{"compound": "PdPBr", "space_group": "P212121", "method": "PET-OMAD-S (machine-learned potential)", "lowest optical phonon frequency at Γ (imaginary shown as negative) [cm^-1]": 27.91}
{"compound": "HgGeSe2", "space_group": "Pmn21", "method": "PBE", "remark": "doubtful: it relaxed to a cell whose proportions differ from the given one's by over 8%", "lowest optical phonon frequency at Γ (imaginary shown as negative) [cm^-1]": 26.68}
{"compound": "VReB4", "space_group": "P-6m2", "method": "PBEsol", "lowest optical phonon frequency at Γ (imaginary shown as negative) [cm^-1]": 212.3}
{"compound": "FeCoNi", "space_group": "C2/m", "method": "PET-OMat-S (machine-learned potential)", "lowest optical phonon frequency at Γ (imaginary shown as negative) [cm^-1]": 120.2}
{"compound": "GaAl3N3P", "space_group": "P3m1", "method": "PBE", "lowest optical phonon frequency at Γ (imaginary shown as negative) [cm^-1]": 100.6}
{"compound": "BeFeNiSi", "space_group": "F-43m", "method": "PBEsol", "lowest optical phonon frequency at Γ (imaginary shown as negative) [cm^-1]": 274.9}
{"compound": "MnFeNi2", "space_group": "P4mm", "method": "PET-OMat-S (machine-learned potential)", "lowest optical phonon frequency at Γ (imaginary shown as negative) [cm^-1]": 138.1}
{"compound": "InAlO3", "space_group": "C2/m", "method": "SevenNet-0+D3(BJ) (machine-learned potential)", "lowest optical phonon frequency at Γ (imaginary shown as negative) [cm^-1]": 73.08}
{"compound": "NiAuCu2In2", "space_group": "P3m1", "method": "MACE-MPA-0 (machine-learned potential)", "lowest optical phonon frequency at Γ (imaginary shown as negative) [cm^-1]": 57.30}
{"compound": "AgCuAl", "space_group": "Imm2", "method": "PET-MAD-S 1.6 (machine-learned potential)", "remark": "doubtful", "lowest optical phonon frequency at Γ (imaginary shown as negative) [cm^-1]": 149.3}
{"compound": "Bi4AsTe4I", "space_group": "C2/m", "method": "SevenNet-0 (machine-learned potential)", "lowest optical phonon frequency at Γ (imaginary shown as negative) [cm^-1]": 11.73}
{"compound": "Sn5ZnO6", "space_group": "Pm", "method": "PBE+D3(BJ)", "lowest optical phonon frequency at Γ (imaginary shown as negative) [cm^-1]": 50.35, "mean electronic dielectric constant ε∞": 7.430, "long-wavelength refractive index n∞ averaged over polarisation directions": 2.726}
{"compound": "InGaAlN3", "space_group": "P3m1", "method": "PBE", "lowest optical phonon frequency at Γ (imaginary shown as negative) [cm^-1]": 92.62}
{"compound": "FeCoPt2", "space_group": "Pmmm", "method": "PET-OMat-S (machine-learned potential)", "lowest optical phonon frequency at Γ (imaginary shown as negative) [cm^-1]": 96.03}
{"compound": "Ir4Cd", "space_group": "R-3m", "method": "PET-OMAD-S (machine-learned potential)", "lowest optical phonon frequency at Γ (imaginary shown as negative) [cm^-1]": 64.15}
{"compound": "Li2GaAlO4", "space_group": "C2/m", "method": "PBEsol", "lowest optical phonon frequency at Γ (imaginary shown as negative) [cm^-1]": 226.4, "mean electronic dielectric constant ε∞": 3.422}
{"compound": "Ti2NbN3", "space_group": "P-3m1", "method": "PBEsol", "lowest optical phonon frequency at Γ (imaginary shown as negative) [cm^-1]": 167.6}
{"compound": "Fe2CoNi", "space_group": "P4/mmm", "method": "EAM (force field)", "lowest optical phonon frequency at Γ (imaginary shown as negative) [cm^-1]": 139.5}
{"compound": "FeCo2Pt", "space_group": "Pmmm", "method": "EAM (force field)", "lowest optical phonon frequency at Γ (imaginary shown as negative) [cm^-1]": 75.05}
{"compound": "CoNi2Cu2", "space_group": "I4/mmm", "method": "EAM (force field)", "lowest optical phonon frequency at Γ (imaginary shown as negative) [cm^-1]": 115.2}
{"compound": "InGaS3", "space_group": "R32", "method": "PET-MAD-S 1.6 (machine-learned potential)", "lowest optical phonon frequency at Γ (imaginary shown as negative) [cm^-1]": 63.85}
{"compound": "BiSbSTe2", "space_group": "Cm", "method": "PET-OMAD-S (machine-learned potential)", "lowest optical phonon frequency at Γ (imaginary shown as negative) [cm^-1]": 34.30}
{"compound": "NbVC", "space_group": "P3m1", "method": "PET-OMat-S (machine-learned potential)", "lowest optical phonon frequency at Γ (imaginary shown as negative) [cm^-1]": 183.9}
{"compound": "MnFeCo2", "space_group": "P4mm", "method": "MEAM (force field)", "lowest optical phonon frequency at Γ (imaginary shown as negative) [cm^-1]": 123.3}
{"compound": "Zr3CN2", "space_group": "I4/mmm", "method": "PET-OMat-S (machine-learned potential)", "lowest optical phonon frequency at Γ (imaginary shown as negative) [cm^-1]": 171.4}
{"compound": "FeNi2", "space_group": "I4/mmm", "method": "PET-OMat-S (machine-learned potential)", "lowest optical phonon frequency at Γ (imaginary shown as negative) [cm^-1]": 174.5}
{"compound": "Pb5S4Se", "space_group": "I4/mmm", "method": "PET-OMAD-S (machine-learned potential)", "lowest optical phonon frequency at Γ (imaginary shown as negative) [cm^-1]": 22.18}
{"compound": "AgCuSn", "space_group": "I4/mmm", "method": "PET-MAD-S 1.6 (machine-learned potential)", "lowest optical phonon frequency at Γ (imaginary shown as negative) [cm^-1]": 62.19}
{"compound": "HfZrP2Cl2", "space_group": "Pm", "method": "PBE+D3(BJ)", "lowest optical phonon frequency at Γ (imaginary shown as negative) [cm^-1]": 91.04}
{"compound": "HfTi5N6", "space_group": "C2/m", "method": "MACE-MPA-0 (machine-learned potential)", "lowest optical phonon frequency at Γ (imaginary shown as negative) [cm^-1]": 126.2}
{"compound": "Sr2HfTiO6", "space_group": "I4/m", "method": "PBEsol", "remark": "doubtful", "lowest optical phonon frequency at Γ (imaginary shown as negative) [cm^-1]": -26.48}
{"compound": "TaNbCN", "space_group": "P3m1", "method": "PBEsol", "lowest optical phonon frequency at Γ (imaginary shown as negative) [cm^-1]": 149.4}